DFT results

| Formula | Space group | System | Theory | Computed band gap [eV] |
|---|---|---|---|---|
| WV₃SeTe₇ | Pm, monoclinic | +1% biaxial strain in the (001) plane | DFT (r2SCAN) | 0.00 |
| NbMo₃N₄ | P2/m, monoclinic | - | DFT (LDA) | 0.00 |